Computed values

r2SCAN+rVV10 run on α-cristobalite SiO2(101) with 4.9 single silanols per nm², band of the O-H stretch of OH bonded to Hf and Si (one mode per cell) at the reacting site after the step O-HfCl3* + O → O-HfOCl2* + Cl (earlier: HfCl4 binds at O-H and loses Cl as HCl), 1.6 nm² cell (remark: such values missed their lab check in r2SCAN+rVV10; the product may have lower forms) finished: harmonic frequency ω = 3701 cm⁻¹, Morse estimate of the anharmonic vibrational wave number = 3512 cm⁻¹, harmonic freq. (deuterated, H → D) = 2694 cm⁻¹